formula	space group	case	theory	result
Ti2NbRu4Al	R-3m	(11-20) plane strained biaxially by -0.8%	PET-OMat-S (machine-learned potential)	E(ε) − E(0) 2.249 meV atom⁻¹; average of the two in-plane principal stresses (tension taken as positive) -3.132 GPa
Pb3Ag3AsP2	P-6	-	PET-OMAD-S (machine-learned potential)	lowest zone-center optical phonon frequency (negative if imaginary) 49.79 cm-1